[DFT-PBEsol] fcc Cu bicrystal with an asymmetric 52.2° Σ75 boundary (3 -4 0)∥(2 -11 10) and interstitial H at the boundary, MLIP stability rank 18/151 (rank 1 most stable), solute coverage 1.04 atoms/nm² (remark: not checked against measurements; may depend on the cell's size): solute segregation energy with respect to the most stable solute site in bulk Cu (negative for attraction) = -0.12 eV